{"compound": "Au at a Σ = 19 (116)[1-10] symmetric tilt GB in body-centred cubic Mo", "system": "substitutional at the most compressed Mo site, one solute per 0.61 nm²", "method": "r²SCAN", "remark": "this method missed its lab check", "solute segregation energy, referenced to a substitutional site in bulk Mo (negative values favour segregation) [eV]": -1.03}
{"compound": "vanadium at the coincidence-lattice interface of molybdenum (110) with the titanium-terminated (111) face of TiN", "system": "most compressed Mo site substituted (one solute per 0.98 nm²), 14:13 commensurate cells, misorientation 0.8°, TiN strains 0.2% and -2.7%", "method": "r²SCAN", "remark": "not checked against measurements; an idealized interface, with no sites tried inside the TiN", "solute segregation energy, referenced to a substitutional site in bulk Mo (negative values favour segregation) [eV]": 0.07}
{"compound": "nickel at the coincidence-lattice interface between the (110) face of Mo and the (0001) face of Ru", "system": "on the Mo site 1.2 Å from the interface, 1 solute atom per 1.05 nm², 15:16 surface cell match, 24.7° rotation, Ru strained by 3% and 0.9%", "method": "r²SCAN", "remark": "not checked against measurements; an idealized interface, with no sites tried inside the Ru", "solute segregation energy, referenced to a substitutional site in bulk Mo (negative values favour segregation) [eV]": -0.38}